Formula	Case	Method	Remark	net growth per cycle of molybdenum at a deposition temperature of 100 °C [atoms/nm²]
Mo growth on Mo(110) by thermal ALD, half-cycle A: MoF5, half-cycle B: SiH4	doses: 10 Pa for 2 s then 100 Pa for 10 s, with 5 s purges	a mean-field microkinetic model on rev-vdW-DF2 (worse than guessing on published processes)	this model missed its lab check; some by-products' volatility is assumed; by-products leave only because the model's crowding weakens their binding; self-limited growth; the outcome rests on a by-product's vapour pressure, which is very unsure	11